DFT results

r²SCAN run on N_O defect in amorphous InGaZnO4 (remark: a learned potential made the glass; not checked against measurements, and a related check on crystals missed; a single hole may be bound too weakly) finished: std. dev. of the charge-state transition level ε(+1/0) over sites = 0.37 eV, std. dev. of the charge-state transition level ε(0/-1) over sites = 0.29 eV, width (standard deviation) of the distribution over sites of VBM-referenced (+1/0) transition levels = 0.38 eV, width (standard deviation) of the distribution over sites of VBM-referenced (0/-1) transition levels = 0.29 eV
HSE06 (relaxed in HSE06) run on an O vacancy holding two H in amorphous In-Ga-Zn oxide (In:Ga:Zn = 4:1:1) (remark: a learned potential made the glass; not checked against measurements; the RPA puts such levels lower in energy) finished: std. dev. of the charge-state transition level ε(+2/0) over sites = 0.23 eV, SD of the (+2/0) CTL over sites, with any downhill hop taken in both charge states = 0.20 eV
DD-PBE0 run on hydrogen interstitial (H_i) in amorphous In-Zn oxide with In:Zn = 1:5 (remark: a learned potential made the glass; not checked against measurements) finished: standard deviation of ε(+1/-1) across sites (hydride only for q = -1) = 0.24 eV
r²SCAN run on F_O defect in amorphous In2O3 (remark: a learned potential made the glass; not checked against measurements; some sites trap no further electrons; some of its traps are shallow in r2SCAN, and may ionise in a larger cell) finished: std. dev. of the charge-state transition level ε(+1/-1) over sites = 0.42 eV
HISS run on Cl on O's site in amorphous In-Zn oxide (In:Zn = 1:3) (remark: a learned potential made the glass; not checked against measurements; some sites trap no further electrons; some of its traps are shallow in r2SCAN, and may ionise in a larger cell) finished: std. dev. of the charge-state transition level ε(+1/-1) over sites = 0.41 eV
HSE run on O vacancy that has trapped two H in amorphous Ga–Zn oxide of composition Ga:Zn = 1:5 (remark: a learned potential made the glass; not checked against measurements; the RPA puts such levels lower in energy) finished: std. dev. of the charge-state transition level ε(+2/0) over sites = 0.36 eV, SD of the (+2/0) CTL over sites, with any downhill hop taken in both charge states = 0.37 eV
DD-PBE0 run on hydrogen interstitial (H_i) in amorphous Ga-Zn oxide with Ga:Zn = 1:1 (remark: a learned potential made the glass; not checked against measurements) finished: standard deviation of ε(+1/-1) across sites (hydride only for q = -1) = 0.18 eV
HISS run on O interstitial in amorphous In-Ga-Zn-O (In:Ga:Zn = 1:3:2) (remark: a learned potential made the glass; not checked against measurements, and a related check on crystals missed) finished: std. dev. of the charge-state transition level ε(0/-2) over sites = 0.22 eV, width (standard deviation) of the distribution over sites of VBM-referenced (0/-2) transition levels = 0.23 eV
r²SCAN run on an O vacancy in amorphous In-Ga-Zn oxide (In:Ga:Zn = 1:3:6) (remark: a learned potential made the glass; not checked against measurements; the RPA puts such levels lower in energy; some of its traps are shallow in r2SCAN, and may ionise in a larger cell) finished: std. dev. of the charge-state transition level ε(+2/0) over sites = 0.30 eV, SD of the (+2/0) CTL over sites, with any downhill hop taken in both charge states = 0.29 eV, std. dev. over sites of the (+2/0) charge-state transition level, both charges at a fixed site = 0.28 eV
HSE06 (relaxed in HSE06) run on O vacancy filled by one H in amorphous In-Ga-Zn oxide, In:Ga:Zn atomic ratio 1:1:2 (remark: a learned potential made the glass; not checked against measurements; the RPA puts such levels lower in energy; some of its traps are shallow in r2SCAN, and may ionise in a larger cell) finished: std. dev. of the charge-state transition level ε(+1/-1) over sites = 0.25 eV, SD of the (+1/-1) CTL over sites, with any downhill hop taken in both charge states = 0.28 eV
HISS run on H interstitial in amorphous In-Ga-Zn-O (In:Ga:Zn = 10:1:1) (remark: a learned potential made the glass; not checked against measurements) finished: standard deviation of ε(+1/-1) across sites (hydride only for q = -1) = 0.24 eV
HSE run on hydrogen interstitial (H_i) in amorphous In-Ga oxide with In:Ga = 1:1 (remark: a learned potential made the glass; not checked against measurements; the RPA puts such levels lower in energy; some of its traps are shallow in r2SCAN, and may ionise in a larger cell) finished: std. dev. of the charge-state transition level ε(+1/-1) over sites = 0.17 eV, SD of the (+1/-1) CTL over sites, with any downhill hop taken in both charge states = 0.16 eV
HSE06 (relaxed in HSE06) run on interstitial O in amorphous In-Ga-Zn oxide (In:Ga:Zn = 2:3:1) (remark: a learned potential made the glass; not checked against measurements, and a related check on crystals missed) finished: std. dev. of the charge-state transition level ε(0/-2) over sites = 0.24 eV, std. dev. of the charge-state transition level ε(0/-1) over sites = 0.36 eV, std. dev. of the charge-state transition level ε(-1/-2) over sites = 0.20 eV, width (standard deviation) of the distribution over sites of VBM-referenced (0/-2) transition levels = 0.24 eV, width (standard deviation) of the distribution over sites of VBM-referenced (0/-1) transition levels = 0.37 eV, width (standard deviation) of the distribution over sites of VBM-referenced (-1/-2) transition levels = 0.21 eV
HSE run on Cl_O defect in a-In-Ga-Zn-O with a cation ratio of In:Ga:Zn = 1:1:4 (remark: a learned potential made the glass; not checked against measurements; some of its traps are shallow in r2SCAN, and may ionise in a larger cell) finished: std. dev. of the charge-state transition level ε(+1/-1) over sites = 0.26 eV
HSE06 (relaxed in HSE06) run on an O vacancy holding two H in amorphous In-Ga oxide (In:Ga = 3:1) (remark: a learned potential made the glass; not checked against measurements; the RPA puts such levels lower in energy) finished: std. dev. of the charge-state transition level ε(+2/0) over sites = 0.15 eV, SD of the (+2/0) CTL over sites, with any downhill hop taken in both charge states = 0.14 eV
r²SCAN run on O interstitial in amorphous In-Ga-Zn-O (In:Ga:Zn = 3:1:1) (remark: a learned potential made the glass; not checked against measurements, and a related check on crystals missed) finished: std. dev. of the charge-state transition level ε(0/-2) over sites = 0.24 eV, width (standard deviation) of the distribution over sites of VBM-referenced (0/-2) transition levels = 0.23 eV
HISS run on F dopant at the O site of amorphous In-Zn-O with cation ratio In:Zn = 1:1 (remark: a learned potential made the glass; not checked against measurements; some sites trap no further electrons; some of its traps are shallow in r2SCAN, and may ionise in a larger cell) finished: std. dev. of the charge-state transition level ε(+1/-1) over sites = 0.58 eV
HSE06 (relaxed in HSE06) run on interstitial O in amorphous In-Ga-Zn oxide (In:Ga:Zn = 1:2:1) (remark: a learned potential made the glass; not checked against measurements, and a related check on crystals missed) finished: std. dev. of the charge-state transition level ε(0/-2) over sites = 0.22 eV, std. dev. of the charge-state transition level ε(0/-1) over sites = 0.35 eV, std. dev. of the charge-state transition level ε(-1/-2) over sites = 0.27 eV, width (standard deviation) of the distribution over sites of VBM-referenced (0/-2) transition levels = 0.27 eV, width (standard deviation) of the distribution over sites of VBM-referenced (0/-1) transition levels = 0.38 eV, width (standard deviation) of the distribution over sites of VBM-referenced (-1/-2) transition levels = 0.33 eV